With r2SCAN+SOC, we obtain for Cd substituting for In in InB4P5 (space group Imm2) (1 in 5) (remark: doubtful: it includes the strain energy of another functional's geometry) a substitution energy E_sub of -0.2 eV. Calculations on Be-site Fe in β-BeO (on 1 of 16 sublattice sites) with DFT-HSE06 (remark: doubtful: it includes the strain energy of another functional's geometry) yield a substitution energy E_sub of 4.1 eV.